FeMnSi (P3m1), neutral vacancy on the Si sublattice (next to 5 Fe and 3 Mn), 36-atom cell | r2SCAN (remark: not the ground state; doubtful) | average outward displacement of the defect's nearest neighbors: -0.181 Å | maximum displacement of a host atom from its unrelaxed position: 0.529 Å
(1 0 0) CoTi4 surface (I4/m), 7.0 Å film | LDA | work function: 3.56 eV